OFR2 gives Na2La2SSe3 [P3m1] a directionally averaged hole effective mass (harmonic mean) of 0.835 m_0. LDA predicts that cesium copper arsenide (Cs3Cu3As2) [R-3m] has a directionally averaged hole effective mass (harmonic mean) of 0.927 m_0. HSE06 predicts that SnPb4SeTe4 [C2/m] (remark: doubtful) has a directionally averaged hole effective mass (harmonic mean) of 0.120 m_0. PBEsol gives magnesium thallium tin sulfide (MgTl2SnS4) [I-42m] a directionally averaged hole effective mass (harmonic mean) of 0.507 m_0, a polycrystalline shear modulus in the Voigt-Reuss-Hill approximation of 14.06 GPa, a modulus of elasticity (Hill average) of 36.86 GPa, an elastic tensor component C11 of 53.02 GPa, an elastic tensor component C12 of 16.22 GPa and an elastic tensor component C13 of 17.33 GPa. LDA predicts that strontium calcium selenide (SrCa2Se3) [P-3m1] has a directionally averaged hole effective mass (harmonic mean) of 0.371 m_0, a polycrystalline shear modulus in the Voigt-Reuss-Hill approximation of 35.02 GPa, a modulus of elasticity (Hill average) of 86.63 GPa, an elastic tensor component C11 of 98.36 GPa and an elastic tensor component C12 of 28.32 GPa. OFR2 gives RbKAuAs [Amm2] (remark: doubtful) a directionally averaged hole effective mass (harmonic mean) of 1.594 m_0. PBEsol gives cesium potassium selenide (CsKSe) [R-3m] (remark: doubtful) a directionally averaged hole effective mass (harmonic mean) of 3.020 m_0. PBEsol predicts that strontium telluride (SrTe3) [P4/mbm] has a directionally averaged hole effective mass (harmonic mean) of 0.215 m_0, a polycrystalline shear modulus in the Voigt-Reuss-Hill approximation of 22.39 GPa, a modulus of elasticity (Hill average) of 56.43 GPa, a Hill-averaged Poisson ratio of 0.261 and an isotropic aggregate VP of 3.317 km/s. r²SCAN predicts that B3PAsSb [P3m1] has a directionally averaged hole effective mass (harmonic mean) of 0.253 m_0. PBEsol gives MgBeSi2As4 [I-4] a directionally averaged hole effective mass (harmonic mean) of 0.252 m_0, a polycrystalline shear modulus in the Voigt-Reuss-Hill approximation of 38.40 GPa, a modulus of elasticity (Hill average) of 97.64 GPa, an elastic tensor component C11 of 106.9 GPa and an elastic tensor component C12 of 51.15 GPa. WC predicts that ordered Mg0.5Hg0.5S [P-4m2] has a directionally averaged hole effective mass (harmonic mean) of 0.348 m_0. LDA gives RbGeH3 (germylrubidium) [P2_1/m] a directionally averaged hole effective mass (harmonic mean) of 1.333 m_0, a polycrystalline shear modulus in the Voigt-Reuss-Hill approximation of 8.50 GPa, a modulus of elasticity (Hill average) of 21.74 GPa, a frequency of the highest optical mode at Γ in the computed cell of 1736 1/cm, a Hill-averaged Poisson ratio of 0.279 and an isotropic aggregate VP of 2.922 km/s. PBEsol gives Sn2Cd3STe4 [R3m] (remark: doubtful: the gap is so narrow that the bands may be inverted) a directionally averaged hole effective mass (harmonic mean) of 0.488 m_0. BEEF-vdW gives Rb2NaAgTiSe4 [C222] a directionally averaged hole effective mass (harmonic mean) of 1.032 m_0, a polycrystalline shear modulus in the Voigt-Reuss-Hill approximation of 8.01 GPa, a modulus of elasticity (Hill average) of 20.74 GPa, a frequency of the highest optical mode at Γ in the computed cell of 316.2 1/cm, a Hill-averaged Poisson ratio of 0.294 and an isotropic aggregate VP of 2.724 km/s. TASK gives barium tin lead oxide (Ba2SnPbO6) [C2/m] a directionally averaged hole effective mass (harmonic mean) of 1.668 m_0. PBEsol gives sodium cadmium nitride (Na4CdN2) [R-3m] (remark: doubtful: the gap is so narrow that the bands may be inverted) a directionally averaged hole effective mass (harmonic mean) of 2.412 m_0. r2SCAN+D3(BJ) predicts that Y2In2Se3S3 [Cm] has a directionally averaged hole effective mass (harmonic mean) of 0.650 m_0, a frequency of the highest optical mode at Γ in the computed cell of 355.9 1/cm and an excess enthalpy over a mechanical mixture of P3m1 YInSe3 and P3m1 YInS3 of 3.905 meV atom⁻¹. optB88-vdW predicts that Lu2Si2O7 [Fd-3m] has a directionally averaged hole effective mass (harmonic mean) of 1.349 m_0. r²SCAN predicts that yttrium indium aluminum sulfide (Y2InAlS6) [R3] has a directionally averaged hole effective mass (harmonic mean) of 0.538 m_0. PBEsol gives scandium indium aluminum nitride (Sc2InAlN4) [Pm] (remark: doubtful) a directionally averaged hole effective mass (harmonic mean) of 0.995 m_0. vdW-DF3-opt1 gives In2BiSbS2 [Cm] (remark: doubtful) a directionally averaged hole effective mass (harmonic mean) of 0.378 m_0. r²SCAN gives LiScSTe [P3m1] a directionally averaged hole effective mass (harmonic mean) of 0.338 m_0. r²SCAN gives Sr2SbSnAs [P2_1/m] a directionally averaged hole effective mass (harmonic mean) of 1.818 m_0. LDA gives beryllium palladium oxide (Be2PdO4) [Cmmm] a directionally averaged hole effective mass (harmonic mean) of 1.936 m_0. r²SCAN predicts that InGa3P2Sb2 [C2] has a directionally averaged hole effective mass (harmonic mean) of 0.132 m_0. HSE03 gives Al4PAsSb2 [Amm2] a directionally averaged hole effective mass (harmonic mean) of 0.235 m_0. r2SCAN+rVV10 gives CuAgWS4 [I222] a directionally averaged hole effective mass (harmonic mean) of 0.967 m_0, a frequency of the highest optical mode at Γ in the computed cell of 457.3 1/cm and an excess enthalpy over a mechanical mixture of I-42m Cu2WS4 and I-42m Ag2WS4 of -6.275 meV atom⁻¹. SOGGA predicts that ordered Sn0.75Ge0.25S [Pm] has a directionally averaged hole effective mass (harmonic mean) of 0.401 m_0. PBEsol gives Sr2Mg2SeS3 [Pmm2] a directionally averaged hole effective mass (harmonic mean) of 0.530 m_0, a polycrystalline shear modulus in the Voigt-Reuss-Hill approximation of 27.19 GPa, a modulus of elasticity (Hill average) of 69.71 GPa, a frequency of the highest optical mode at Γ in the computed cell of 383.4 1/cm, a Hill-averaged Poisson ratio of 0.282 and an isotropic aggregate VP of 5.032 km/s. mTASK gives Cs2TiBr4Cl2 [I4/mmm] (remark: doubtful) a directionally averaged hole effective mass (harmonic mean) of 1.486 m_0. mBJ predicts that Mg2Zn2Se3Te [Pm] has a directionally averaged hole effective mass (harmonic mean) of 0.454 m_0. MS2 predicts that Mg2SnGeS6 [R3] has a directionally averaged hole effective mass (harmonic mean) of 0.780 m_0.